First-principles data

1. amorphous In-Zn oxide (In:Zn = 2:1), In atom (neighbours O at 2.08, 2.15, 2.18, 2.20, 2.26 and 2.31 Å; nearest metal Zn at 3.03 Å; 4.94 Å from the defect) at an O vacancy (charge +1; the missing O was bonded to 4 In; nearest metals In at 2.0 Å, In at 2.3 Å, In at 2.4 Å, In at 2.8 Å and Zn at 3.7 Å): LAK on r2SCAN geometries (remark: not checked against measurements; a learned potential made the glass; the structure isn't a minimum in HSE06; it may ionize in a larger cell; the isotropic part lacks core polarization; this form is never the stable one in HSE06) A_iso(¹¹⁵In) 51.8 MHz, ¹¹⁵In hyperfine interaction along the principal axis of weakest coupling 51.1 MHz, ¹¹⁵In HFCC (intermediate-magnitude principal component) 51.5 MHz, ¹¹⁵In hyperfine interaction along the principal axis of strongest coupling 52.9 MHz
2. otherwise H-terminated Si(110), band of the Si-H stretch of SiH bonded to three Si (one mode per cell) at the reacting site after the step SiH3* → SiH* + H2(g) (at two bonded surface atoms (Ge-SiH3 and Ge-H)), 1.3 nm² supercell: PBEsol (remark: not checked against measurements; the product may have lower forms) absolute IR intensity A per cell (E-field perpendicular to the surface) 3.7 km/mol
3. bare W(110), reaction [C2H5O]* + HfCp2Me2 → Me* + [C2H5O]Hf(C5H5)2Me (HfCp2Me2 = bis(cyclopentadienyl)dimethylhafnium) at a full inhibitor layer of ethanol (bound by EtOH → C2H5O* + ½ H2; 6.7 per nm²), 1.48 nm² cell: rev-vdW-DF2//r2SCAN+rVV10 (remark: not checked against measurements; a higher saddle may lie on the way; an inhibitor lifts off the surface, over an unknown barrier; includes a rearrangement of the surface; the top may be a constrained point on the way into the layer) apparent activation energy relative to the separated reactants 2.08 eV
4. NiAs-type rhodium monotelluride: RPBE + Boltzmann transport (remark: the same calculation in r2SCAN missed its lab check) a-axis phonon-limited resistivity at 673 K 64.9 μΩ cm, ρph along the c axis at 673 K 56.0 μΩ cm, direction-averaged phonon-limited resistivity at 673 K 61.6 μΩ cm